Computed values

orthorhombic HfW2TiO8 (001) surface (Immm), 3.4 Å film by BEEF-vdW → electron work function 4.94 eV
orthorhombic ordered Mg0.5Zn0.5Se (Cmmm) by TASK → theoretical band gap E_g 3.60 eV
orthorhombic Al4GeSiO10 (Amm2), V_O^× (site 2 of 6), 48-atom cell by HSE → theoretical max. energy gap near E_F 3.314 eV, theoretical HOMO-LUMO energy gap ΔE_HL 3.314 eV
BiAt (C2/m), Se substituting for Bi (3-fold site), 1 in 12 by HSE06+D3(BJ) → theoretical max. energy gap near E_F 0.492 eV, theoretical HOMO-LUMO energy gap ΔE_HL 0.000 eV
tetragonal ordered Mg0.875Zn0.125O (P4/mmm), V_Mg^× (site 4 of 4), 32-atom cell by GGA-PBEsol (remark: doubtful: the moment doesn't fit the electron count, so bands are partly filled on this k-mesh) → theoretical max. energy gap near E_F 3.648 eV, theoretical HOMO-LUMO energy gap ΔE_HL 0.000 eV
rhombohedral AcGaF6 (11-20) surface (R-3m), 10.7 Å film by GAM → ionization energy 8.96 eV
cubic Sr2TiRuO6 (Fm-3m), La_Sr, 1 in 8 by GGA-PBEsol → density of states within about 0.4 eV of the Fermi energy 0.318 states/eV per atom, spin polarisation of the electronic states near the Fermi level -53.09 %, total spin moment m_s of the cell 6.995 μB, highest spin moment of any atom 1.031 μB
tetragonal HoSF (P4/nmm) by HSE12s → highest spin moment of any atom 3.961 μB
rhombohedral Bi2AsSe (R-3m), V_Bi^×, 28-atom cell by r²SCAN → density of states within about 0.4 eV of the Fermi energy 0.422 states/eV per atom
orthorhombic Sc2Ni2Si (100) surface (Immm), 7.8 Å film by r²SCAN → ⟨d_NN⟩ 2.449 Å, height difference between the highest and lowest nuclei in the film 5.919 Å, minimum nearest-neighbour distance 2.291 Å
MgZnTe2 (Pna21), (100) surface, 11.4 Å film by r2SCAN+D3(BJ)+SOC → ionization energy 5.60 eV
wattersite (CrHg5O6), Ag_Hg (site 1 of 3), 1 in 10 by r²SCAN → lattice parameter a 11.32 Å, length of lattice vector b 11.85 Å, cell parameter along the c axis 6.520 Å, average distance from the dopant site to its 2 nearest neighbors 2.113 Å, relative change in mean atomic volume -1.915 %
CoPtCu2 (P4mm) by r²SCAN → lattice parameter a 2.677 Å, cell parameter along the c axis 6.941 Å
monoclinic CaAs2 (010) surface (P21/m), 7.5 Å film by SCAN (remark: doubtful: it includes the strain energy of another functional's geometry) → surface energy per unit area 0.72 J/m2
orthorhombic La2PdCu3Sn4 (C222), Ge_Sn (site 2 of 3), 1 in 12 by optB88-vdW → density of states within about 0.4 eV of the Fermi energy 0.428 states/eV per atom
Ba3Ge4 (Cmmm), neutral Ge interstitial, 28-atom cell by GGA-PBEsol → largest displacement of a host atom 0.518 Å